compound  space group  method  400–700 nm absorption cross section per volume of a sphere in water in the small-particle limit [μm²/μm³]  700–1350 nm absorption cross section per volume of a sphere in water in the small-particle limit [μm²/μm³]
BaGeIn₂Pd  I4mm  DFT-r2SCAN  16  7.1
Pd₈TaTi₂  C2/m  DFT-r2SCAN  8.9  4.2
Au₃Ga₄RhSr₂  P-4m2  DFT-r2SCAN  24  4.4
MoNb₂Rh₉  P4/mmm  DFT-r2SCAN  5.9  2.3